DFT results

When cubic F2Sr is calculated with TDDFT on the F centre (PBE0, in an embedded cluster), the mean energy of the F centre's absorption band by TDDFT is 2.82 eV, the photon energy of the lowest part of the F centre's band by TDDFT is 2.82 eV and the splitting of the F centre's band by TDDFT is 0.00 eV.

When tetragonal Br2MgO2Sr2 (space group I4/mmm) is calculated with TDDFT on the F centre (PBE0, in an embedded cluster), the mean energy of the F centre's absorption band by TDDFT is 2.97 eV, the photon energy of the lowest part of the F centre's band by TDDFT is 2.94 eV and the splitting of the F centre's band by TDDFT is 0.08 eV.

We ran TDDFT on the F centre (PBE0, in an embedded cluster) on cubic BaCl2 (space group Fm-3m) and found that its mean energy of the F centre's absorption band by TDDFT is 2.06 eV, its photon energy of the lowest part of the F centre's band by TDDFT is 2.06 eV and its splitting of the F centre's band by TDDFT is 0.00 eV.

When CsCl-type CsI (space group Pm-3m) is calculated with TDDFT on the F centre (PBE0, in an embedded cluster), the mean energy of the F centre's absorption band by TDDFT is 1.98 eV, the photon energy of the lowest part of the F centre's band by TDDFT is 1.98 eV and the splitting of the F centre's band by TDDFT is 0.00 eV.

When Ba2CaO2I2 (space group I4/mmm) is calculated with TDDFT on the F centre (PBE0, in an embedded cluster), the mean energy of the F centre's absorption band by TDDFT is 2.43 eV, the photon energy of the lowest part of the F centre's band by TDDFT is 2.39 eV and the splitting of the F centre's band by TDDFT is 0.07 eV.

When orthorhombic Mg2SSe (space group Pnma) is calculated with TDDFT on the F centre (PBE0, in an embedded cluster), the mean energy of the F centre's absorption band by TDDFT is 2.85 eV, the photon energy of the lowest part of the F centre's band by TDDFT is 2.60 eV and the splitting of the F centre's band by TDDFT is 0.40 eV.

We ran TDDFT on the F centre (PBE0, in an embedded cluster) on MgF2 (space group Pbcn) and found that its mean energy of the F centre's absorption band by TDDFT is 5.25 eV, its photon energy of the lowest part of the F centre's band by TDDFT is 5.09 eV and its splitting of the F centre's band by TDDFT is 0.25 eV.

We ran TDDFT on the F centre (PBE0, in an embedded cluster) on cubic Ca3O4Sr (space group Pm-3m) and found that its mean energy of the F centre's absorption band by TDDFT is 3.65 eV, its photon energy of the lowest part of the F centre's band by TDDFT is 3.65 eV and its splitting of the F centre's band by TDDFT is 0.00 eV.

We ran TDDFT on the F centre (PBE0, in an embedded cluster) on trigonal F6Mg2Sr (space group P-31m) and found that its mean energy of the F centre's absorption band by TDDFT is 4.25 eV, its photon energy of the lowest part of the F centre's band by TDDFT is 3.90 eV and its splitting of the F centre's band by TDDFT is 0.86 eV.

We ran TDDFT on the F centre (PBE0, in an embedded cluster) on cubic Al6Mg4O12S (space group I-43m) and found that its mean energy of the F centre's absorption band by TDDFT is 3.29 eV, its photon energy of the lowest part of the F centre's band by TDDFT is 3.29 eV and its splitting of the F centre's band by TDDFT is 0.00 eV.

When tetragonal Cl7K3Mg2 (space group I4/mmm) is calculated with TDDFT on the F centre (PBE0, in an embedded cluster), the mean energy of the F centre's absorption band by TDDFT is 2.81 eV, the photon energy of the lowest part of the F centre's band by TDDFT is 2.68 eV and the splitting of the F centre's band by TDDFT is 0.19 eV.

When tetragonal FLiMgO (space group P4/nmm) is calculated with TDDFT on the F centre (PBE0, in an embedded cluster), the mean energy of the F centre's absorption band by TDDFT is 5.19 eV, the photon energy of the lowest part of the F centre's band by TDDFT is 5.10 eV and the splitting of the F centre's band by TDDFT is 0.27 eV.